NiAu2 (I4/mmm)
functional: HSE06 hybrid DFT
near-Fermi-level density of states (DOS, window half-width ≈ 0.2 eV): 0.346 states/eV per atom
Fermi-surface average of vF: 8.363 10⁵ m/s

Al1 Ni1 Pd1 Rh1 (F-43m)
functional: DFT (PBEsol)
near-Fermi-level density of states (DOS, window half-width ≈ 0.2 eV): 1.209 states/eV per atom
Fermi-surface average of vF: 1.574 10⁵ m/s
near-EF spin polarization: -60.83 %
G_VRH: 59.36 GPa
VRH-averaged elastic modulus E: 162.6 GPa
second-order elastic constant C11: 231.3 GPa

Nb5 W3 (110) (P4/mmm), 4.5 Å film
functional: r2SCAN meta-GGA
near-Fermi-level density of states (DOS, window half-width ≈ 0.2 eV): 1.378 states/eV per atom

Ag1 Al3 Ta2 (10-10) (P63/mmc), 4.5 Å film
functional: DFT (PBEsol)
near-Fermi-level density of states (DOS, window half-width ≈ 0.2 eV): 1.004 states/eV per atom

Ag1 Cu1 La1, (110) slab, about 8 Å thick (on the ordered crystal's own axes), with Sc for the outermost La
functional: HSE06 hybrid DFT
near-Fermi-level density of states (DOS, window half-width ≈ 0.2 eV): 0.547 states/eV per atom

Mg1 Sb2 Zr1 (10-10) (P-3m1), 14.1 Å film
functional: MS-B86bl
near-Fermi-level density of states (DOS, window half-width ≈ 0.2 eV): 0.327 states/eV per atom

Cu2 Hf2 Pd1 (P4/mbm)
functional: vdW-DF
near-Fermi-level density of states (DOS, window half-width ≈ 0.2 eV): 0.799 states/eV per atom

Au1 Pd1 Sb1 Sn1 (11-20) (P3m1), 8.4 Å film
functional: HSE06 hybrid DFT
near-Fermi-level density of states (DOS, window half-width ≈ 0.2 eV): 0.327 states/eV per atom

O2 Sn1 V1 (11-20) (R-3m), 4.6 Å film
functional: HSE06 hybrid DFT
near-Fermi-level density of states (DOS, window half-width ≈ 0.2 eV): 0.151 states/eV per atom
near-EF spin polarization: 57.63 %
max. atomic spin moment ms: 1.699 μ_B

Au2 Ga2 Sb1 (0001) (P63/mmc), 19.2 Å film
functional: HISS+SOC
remark: doubtful
near-Fermi-level density of states (DOS, window half-width ≈ 0.2 eV): 0.226 states/eV per atom

HfCrAl4 (Pmma), (001) surface, 13.1 Å film
functional: HSE12
near-Fermi-level density of states (DOS, window half-width ≈ 0.2 eV): 0.235 states/eV per atom
near-EF spin polarization: 24.95 %
max. atomic spin moment ms: 3.788 μ_B

Pt7 Sn3 (C2/m)
functional: rMS-RPBEl
near-Fermi-level density of states (DOS, window half-width ≈ 0.2 eV): 0.251 states/eV per atom